Computed values

Formula  Case  Method  Remark  Energy of mixing from MgCl2 and MgBr2 as such sheets [meV/atom]
Mg3Br5Cl  sheet  PET-MAD-S 1.6 (machine-learned potential)  doubtful: the cell and its end members may not have kept one structure  1.410